Simulation summary

r2SCAN predicts that RbK2GdV2O8 [P-3m1] has an electron density of states mass of 1.6 m_e, an effective density of conduction states at 300 K of 5.1e+19 per cm³, a distance to the next conduction band of its spin of 0.00 eV, a distance to the conduction bottom of the other spin of 0.12 eV, a hole mass of 5.0 m_e and a hole density of states mass of 12 m_e.